Simulation summary

InGaSe3 (space group Cmc21)
functional: r²SCAN + SOC
r2SCAN gap with the coupling: 1.36 eV

Y2Ag2US6 (space group C2/m)
functional: r2SCAN
electron density of states mass: 3.2 m_e
effective density of conduction states at 300 K: 1.4e+20 per cm³
distance to the next conduction band of its spin: 0.23 eV
distance to the conduction bottom of the other spin: 0.48 eV
hole mass: 8.0 m_e
hole density of states mass: 4.7 m_e

Cs2Ag2CdCl6 (space group R-3m)
functional: r²SCAN+rVV10
mean electron effective mass: 0.31 m_e

CsBr4Cl (space group I41/amd)
functional: r²SCAN + SOC
r2SCAN gap with the coupling: 1.79 eV

CaMg6MnO8 (space group P4/mmm)
functional: r²SCAN+U shifted to the HSE06 gap
refractive index at long wavelengths: 1.78
electronic permittivity: 3.17
refractive index at 589 nm: 1.80
birefringence at long wavelengths: 0.024
birefringence at 589 nm: 0.026
Abbe number: 47

Sr2LuReO6 (space group P-1)
functional: HSE06
calculated least direct gap: 1.07 eV

Y3NiIn2Ga3 (space group P-62m)
functional: r2SCAN
wavelength (dip in reflectance): 470 nm
reflectance (dip in reflectance): 48 %

BiCr2WO8 (space group Cmmm)
functional: r²SCAN+U
net magnetic moment: 0.02 μB/atom

Rb2ReI2Cl4 (space group C2/m)
functional: r²SCAN+rVV10
energy above hull: 22 meV/atom
cohesive energy: 3.35 eV/atom
density: 4.37 g/cm³
formation energy with spin-orbit coupling: -1.359 eV/atom

Sr2CaCu2 (space group P4/mbm)
functional: r2SCAN
field gradient Vzz (Sr): 3.17 ×10²¹ V/m²
field gradient's asymmetry (Sr): 0.89
quadrupole coupling size (Sr): 23.4 MHz
highest NQR line (Sr): 3.64 MHz
field gradient Vzz (Ca): 0.78 ×10²¹ V/m²
field gradient's asymmetry (Ca): 0.00

Cs2ReBr5Cl (space group I4mm)
functional: r²SCAN+rVV10
mean Bader basin volume (Cs): 36.2 Å³
mean Bader basin volume (Re): 14.7 Å³
mean Bader basin volume (Br): 35.3 Å³
mean Bader basin volume (Cl): 31.3 Å³

Mn4GaAlC2 (space group P-6m2)
functional: r2SCAN
mean interband ε2 from 800 to 2500 nm: 29

NiCu (space group Cmmm)
functional: r2SCAN
quadrupole coupling size (Cu): 2.07 MHz
highest NQR line (Cu): 1.03 MHz

YIrZn (space group P-62m)
functional: r2SCAN
volume: 18.9 Å³/atom

C6H15Cl3N3Sc (space group P21/m)
functional: r²SCAN+rVV10
bulk over shear modulus: 2.49
longitudinal sound speed: 3.19 km/s
transverse sound speed: 1.63 km/s
mean sound speed: 1.83 km/s
Debye temperature: 245 K
minimum lattice thermal conductivity: 0.73 W/(m K)

Ba3ZnRu2O9 (space group P63/mmc)
functional: r2SCAN
electrons per atom (filled shells, Ba 5p): 5.9
band centre from the valence band top (filled shells, Ba 5p): -11.15 eV
electrons per atom (filled shells, Zn 3d): 9.9
band centre from the valence band top (filled shells, Zn 3d): -5.08 eV
electrons per atom (filled shells, Ru 4d): 5.6
band centre from the valence band top (filled shells, Ru 4d): -4.08 eV

NaMnInF6 (space group P42nm)
functional: HSE06
calculated band gap: 4.22 eV

Mn3Ni12Cu (space group P4/mmm)
functional: r2SCAN
volume: 11.0 Å³/atom

Ba4ScIr3O12 (space group R-3m)
functional: HSE06
calculated band gap: 0.94 eV

Li2Cu2HfTe4 (space group C2/m)
functional: r²SCAN+rVV10
resistivity times mean free path along worst axis: 616 ×10⁻¹⁶ Ω m²

HfTa4Nb3 (space group P4/mmm)
functional: r2SCAN
calculated band gap with spin-orbit coupling: 0.00 eV

FrNd(SO4)2 (space group P-3)
functional: r²SCAN shifted to the HSE06 gap
refractive index at long wavelengths: 1.56
electronic permittivity: 2.43
refractive index at 589 nm: 1.57
birefringence at long wavelengths: 0.016
birefringence at 589 nm: 0.016
Abbe number: 66

MnPt2Au6 (space group C2/m)
functional: r2SCAN
states at the Fermi level: 0.28 per eV per atom

AgBiGe2S6 (space group C2/c)
functional: r2SCAN
gap slope with pressure: -39.3 meV/GPa
calculated gap slope with log volume: 1.75 eV
calculated least direct gap slope with log volume: 0.46 eV
hydrostatic bulk modulus: 44.5 GPa